Simulation summary

When V_O defect in the interface region of a-Al2O3 on a-SiO2 (2.1 Å into the amorphous Al2O3 from interface 2, at a site bonded to 3 Al) is calculated with TASK (remark: one site in one model; a metastable level in HSE06; includes a wider rearrangement of the stack; the same calculation in HSE06 missed its lab check), the (+1/0) charge transition level above the a-Al2O3 VBM is 1.28 eV.